Calculated properties

NaSbSe2 (space group P21/c); r2SCAN meta-GGA; high-frequency dielectric constant ε_∞ (r2SCAN) 8.73
chalcopyrite TlAgTe₂; HSE06 with spin-orbit coupling; HSE06 energy gap without minus with spin-orbit interaction 0.07 eV